zircon-type dysprosium arsenate, start: r²SCAN by GW (G0W0 from r²SCAN) (remark: 4f levels left out) -> theoretical band gap 7.2 eV
Ba₄SrSn₁₁O₁₆ [Pm] by r²SCANh -> theoretical band gap 2.8 eV
Mg₂P₂Se₆ [R-3] by r²SCAN+rVV10 -> theoretical band gap 2.4 eV
CaAlO(BO₃) [Ccc2] by DD-RSH-CAM -> theoretical band gap 9.2 eV
La₂ZnO₄ [P4₂/ncm] by HSE06 -> theoretical band gap 3.1 eV
Tm₂ZnS₄ [Pnma] by HSE06 (remark: 4f levels left out) -> theoretical band gap 3.4 eV; vs experiment: band gap = 3.6 eV (olivine type)
BaTiTeO₆ [P312] by HSE06 -> theoretical band gap 4.2 eV
melilite-type Ba₂CoGe₂O₇ by HSE06 -> theoretical band gap 3.7 eV